First-principles data

Task: estimate the SG4 result for LaAg2Ga2 (I4/mmm).
Answer: electronic density of states near the Fermi level (within about 0.2 eV) 0.560 states/eV per atom

Task: estimate the r2SCAN+SOC result for orthorhombic CoPt₃Ni₂Si₃ (No. 44).
Answer: electronic density of states near the Fermi level (within about 0.2 eV) 0.634 states/eV per atom